Calculations on the Mg-La-Fe compound MgLa$_{3}$Fe [Pm-3m, no. 221] with hybrid DFT (HSE06) yield an enthalpy of formation of 0.26 eV per atom.